| crystal | case | functional | remark | relative energy with respect to the wurtzite phase [meV per formula unit] |
|---|---|---|---|---|
| cadmium-doped ZnS, hexagonal BN-like polymorph with planarity enforced, 50% cation-site doping | unstressed, disorder represented by a single Zn₂₄Cd₂₄S₄₈ quasirandom cell | r2SCAN | not checked against measurements | 261.4 |